formula & case & functional & density of states N(E) averaged over approximately E_F ± 0.2 eV [states/eV per atom] \\
\hline
Ti2Al & (010) film, ~9 Å thick & HISS & 0.616 \\
SrTl & (110) film, ~8 Å thick & DFT (PBEsol) & 0.874 \\